{"compound": "ScInO3", "space_group": "R3c", "method": "GGA-PBEsol", "remark": "without LO-TO splitting", "highest-frequency Γ mode without LO–TO splitting [1/cm]": 624}
{"compound": "Ni₂AlAs", "space_group": "Pmc2₁, no. 26", "system": "-3% biaxial strain in the (010) plane", "method": "DFT-LDA", "density of states within about 0.2 eV of the Fermi energy [states/eV per atom]": 0.387}
{"compound": "CuPt-ordered In₀.₅Ga₀.₅As", "method": "LAK", "V/N [Å³/atom]": 27}
{"compound": "ZnFeO₂", "space_group": "P4/mmm, no. 123", "method": "GGA-PBEsol", "net spin moment [μB per atom]": 0.7}